| compound | symmetry | case | functional | remark | result |
|---|---|---|---|---|---|
| Zr2RhAu6 | C2/m | (010) surface, 5.8 Å film | r2SCAN meta-GGA | - | DOS within ~0.2 eV of EF 0.504 states/eV per atom |
| Ta4TiC5 | Immm | - | DFT (PBEsol) | - | DOS within ~0.2 eV of EF 0.292 states/eV per atom |
| Ti2C (dititanium carbide) | Pnma | (100) face, 19.8-Å-thick slab | r2SCAN+D3(BJ)-ATM | - | DOS within ~0.2 eV of EF 0.713 states/eV per atom |
| Ba2MgAu6Al | R-3m | (11-20) face, 10.3-Å-thick slab | DFT (PBEsol) | - | DOS within ~0.2 eV of EF 0.413 states/eV per atom |
| BaRhIrSn2 | I-4m2 | (100) face, 8.9-Å-thick slab | r2SCAN+SOC | - | DOS within ~0.2 eV of EF 0.480 states/eV per atom |
| VSn2 | I4/mcm | - | DFT (PBEsol) | - | DOS within ~0.2 eV of EF 0.750 states/eV per atom |
| L21 HfNi2Al | - | (110) face, 6.4-Å-thick slab | HSE06 hybrid DFT | - | DOS within ~0.2 eV of EF 0.359 states/eV per atom |
| LaAg2Al2 | P4/nmm | (100) face, 6.6-Å-thick slab | r2SCAN meta-GGA | - | DOS within ~0.2 eV of EF 0.764 states/eV per atom |
| MgSc4Ag | - | (101)-cut slab, approximately 13 Å thick, with Zr on the outermost Sc sites | HSE06 hybrid DFT | - | DOS within ~0.2 eV of EF 0.786 states/eV per atom |
| YNi2Al2 | I4/mmm | (100) face, 7.9-Å-thick slab | r2SCAN meta-GGA | doubtful | DOS within ~0.2 eV of EF 0.629 states/eV per atom |
| LaYPt2 | Amm2 | (010) face, 11.5-Å-thick slab | MS-B86bl | - | DOS within ~0.2 eV of EF 0.756 states/eV per atom |
| FePtCu | Imm2 | - | DFT (PBEsol) | - | DOS within ~0.2 eV of EF 0.583 states/eV per atom; average band velocity magnitude at EF 4.480 10⁵ m/s; degree of spin polarisation around EF -44.22 %; polycrystalline shear modulus in the Voigt-Reuss-Hill approximation 85.81 GPa; Young's modulus E in the Hill approximation 226.7 GPa; maximum atom-resolved spin moment 2.902 μ_B |
| TiVAl2 | P4/mmm | - | DFT (PBEsol) | - | DOS within ~0.2 eV of EF 0.729 states/eV per atom; average band velocity magnitude at EF 3.246 10⁵ m/s |
| UNI | P4/nmm | sheet, 2 layers | rVV10+SOC | doubtful | DOS within ~0.2 eV of EF 0.984 states/eV per atom |
| FePt4Ni4 | I4/mmm | - | WC | - | DOS within ~0.2 eV of EF 0.930 states/eV per atom; degree of spin polarisation around EF -35.10 %; maximum atom-resolved spin moment 2.989 μ_B |
| Ti2MoCu | P4/mmm | - | HSE06 hybrid DFT | - | DOS within ~0.2 eV of EF 0.756 states/eV per atom; average band velocity magnitude at EF 4.174 10⁵ m/s |
| Pd8Al2Sb | C2/m | (100) face, 19.8-Å-thick slab | r2SCAN+SOC | - | DOS within ~0.2 eV of EF 0.404 states/eV per atom |
| BaCuSnSb | Cmcm | (100) surface, 11.8 Å film | DFT (PBEsol) | - | DOS within ~0.2 eV of EF 0.524 states/eV per atom |
| SrRuZnP | P4/nmm | (101) face, 11.1-Å-thick slab | HSE06 hybrid DFT | - | DOS within ~0.2 eV of EF 0.331 states/eV per atom |
| MoRu2 | P63/mmc | (0001) face, 13.0-Å-thick slab | DFT-LDA | - | DOS within ~0.2 eV of EF 0.971 states/eV per atom |
| Ag2Cu7 | Immm | (110) face, 4.2-Å-thick slab | DFT (PBEsol) | doubtful | DOS within ~0.2 eV of EF 0.339 states/eV per atom |
| ordered Ba0.5Sr0.5Ge | Pmc21 | - | DFT (PBEsol) | - | DOS within ~0.2 eV of EF 0.334 states/eV per atom; polycrystalline shear modulus in the Voigt-Reuss-Hill approximation 26.39 GPa; Young's modulus E in the Hill approximation 64.65 GPa; polycrystalline Poisson's ratio ν (Hill average) 0.225; speed of sound (longitudinal, polycrystalline) 3.784 km/s; transverse elastic wave velocity in the polycrystal 2.255 km/s |
| Fe2IrRh6 | C2/m | (001) face, 6.4-Å-thick slab | DFT (PBEsol) | - | DOS within ~0.2 eV of EF 1.542 states/eV per atom; degree of spin polarisation around EF -6.82 %; maximum atom-resolved spin moment 2.871 μ_B |
| YFe4As2 | P42/mnm | (100) surface, 3.6 Å film | HSE06 hybrid DFT | - | DOS within ~0.2 eV of EF 0.245 states/eV per atom; degree of spin polarisation around EF 29.75 %; maximum atom-resolved spin moment 3.027 μ_B |